BaSiH3 [C2/m] by HSE06 -> computed VBM–CBM gap 1.32 eV
LaMoN3 [R3c] by GW (G₀W₀@r2SCAN) -> computed VBM–CBM gap 1.82 eV
AuInSe2 [P-4m2] by HSE06 -> computed VBM–CBM gap 0.00 eV
RbNiO2 [Cmcm] by HSE06 -> computed VBM–CBM gap 2.92 eV
Rb2PbF6 [P-3m1] by HSE06 -> computed VBM–CBM gap 5.66 eV
LiAsF6 [R-3] by HSE06 -> computed VBM–CBM gap 8.37 eV
Rb2SiF6 [Fm-3m] by HSE06 -> computed VBM–CBM gap 9.58 eV
Na2S3 [Cmcm] by r2SCAN+rVV10 -> computed VBM–CBM gap 1.72 eV
SrCa2F6 [Immm] by r2SCAN+rVV10 -> computed VBM–CBM gap 7.75 eV
K4PdSn4 [C2/c] by r2SCAN -> computed VBM–CBM gap 0.76 eV
MoTe2 [P31m] by HSE06 -> computed VBM–CBM gap 0.00 eV [experiment: MoTe2 (P63/mmc): band gap 1.0 eV (indirect, bulk)]
K3NaPt2As4 [Pc] by r2SCAN+rVV10 -> computed VBM–CBM gap 0.79 eV